We ran PBEsol on r²SCAN+rVV10 geometries on an m-ZrO<sub>2</sub> (-111) slab in vacuum (P21/c, 5 cation layers) (HCl coverage of 3 per 44 Å² on each side) (remark: not checked against measurements) and found that its surface energy (mean of both faces, relative to the crystal and free HCl at 0 K) is -0.34 J/m², its energy relative to the bulk monoclinic (P21/c) phase and free HCl at 0 K is -95.4 meV per cation and its energy change from the bare film (per HCl taken up, negative if favorable) is -1.317 eV.